a mean-field microkinetic model on r²SCAN+rVV10//rev-vdW-DF2 (worse than guessing on published processes) predicts that thermal ALD of CoSi2 on Co/Si-terminated CoSi2(110) from Co(EtCp)2, then SiH4, then H2 (doses: 10 Pa for 2 s then 100 Pa for 10 s then 100 Pa for 10 s, with 5 s purges) (remark: this model missed its lab check; growth from the precursor alone may be false; the model has no sink for the precursor's carbon, so any that stays limits growth; no growth of CoSi2; that may be false, as this functional puts deposition too far uphill; not yet steady) has a net Co growth per cycle (200 °C) of 0.029 atoms/nm² and a net Si growth per cycle (200 °C) of 0.058 atoms/nm².